First-principles data

Crystal; Symmetry; Case; Method; Remark; Result; measured
moncheite (platinum ditelluride); -; -; WC; doubtful: it includes the strain energy of another functional's geometry; formation enthalpy -0.36 eV atom⁻¹; formation enthalpy = -14 kcal/mol, or -0.202 eV/atom (298 K)
Sc2CN; P4/mmm; (110) surface, film 11.5 angstroms in thickness; PBEsol; -; D(E) averaged from about 0.2 eV below to about 0.2 eV above E_F 0.512 states/eV per atom; -
AgCo; P4/nmm; -; PBEsol; -; cell volume per atom 13.7 Å³ per atom; -
SnCuNi2; Ama2; (010) surface, film 9.2 angstroms in thickness; PBE; -; work function 4.49 eV; -
Fe; -; (0001) film, about 10 Å thick; PBEsol; doubtful; "unit cell dimension a 2.427 Å; ⟨d_NN⟩ 2.336 Å; distance between the outermost atomic planes 7.579 Å"; -
Cu2ZnSnS4 (copper zinc tin sulfide); I-4; Au dopant on a Zn site, substitution level 1/4; PET-OMAD-S (machine-learned potential); -; substitution energy E_sub 1.85 eV; -
ordered MoS1.25Se0.75; Pm; -; PBE+D3(BJ); -; cell volume per atom 18.2 Å³ per atom; -
Pd2LaSb2; P4/nmm; neutral O at an interstitial site, 30-atom supercell, referenced to the pure elements; AM05; doubtful: it includes the strain energy of another functional's geometry; energy of formation -1.75 eV; -
ordered Ga0.5Al0.5B2N3; P3m1; neutral Al-on-Ga antisite, 48-atom supercell, referenced to the pure elements; LDA; doubtful: it includes the strain energy of another functional's geometry; energy of formation -2.05 eV; -
ordered Mg0.25Cd0.25Zn0.5O; Amm2; (010) surface, film 7.9 angstroms in thickness; LDA; -; γ_surf 2.70 J/m2; -
Al4RuOs; C2/m; (100) surface, film 4.2 angstroms in thickness; PBEsol; -; "⟨d_NN⟩ 2.586 Å; film thickness (nucleus to nucleus) 2.652 Å; separation of the closest pair of atoms 2.585 Å"; -
CaMn2Ge2; I4/mmm; (100) surface, 7.9 Å film; PBE; -; work function 3.56 eV; -
ordered In0.2Ga0.8As; Cm; neutral In-on-Ga antisite (site 2 of 4), 30-atom supercell, referenced to the pure elements; MACE-MPA-0 (machine-learned potential); -; energy of formation 0.32 eV; -
Sn2Cu2AuPd; I4mm; (100) surface, film 4.0 angstroms in thickness; PBE; -; "⟨d_NN⟩ 2.615 Å; film thickness (nucleus to nucleus) 2.079 Å; separation of the closest pair of atoms 2.560 Å"; -
wurtzite gallium(III) nitride; P6_3mc; neutral N-site vacancy, Ga-rich case, periodic cell with 36 atoms; LDA; doubtful: it includes the strain energy of another functional's geometry; energy of formation 2.81 eV; -
TaSi3C4; Cm; neutral Si vacancy (site 3 of 3), 24-atom cell; optB88-vdW; doubtful: a label or description may not fit the structure that was computed; D(E) averaged from about 0.4 eV below to about 0.4 eV above E_F 0.268 states/eV per atom; -